First-principles data

crystal	symmetry	theory	crystal density [g/cm3]	energy above the convex hull of competing phases [meV atom⁻¹]	cohesion energy [eV per atom]
PbLa2O4	R-3m	r²SCAN	7.68	93	6.06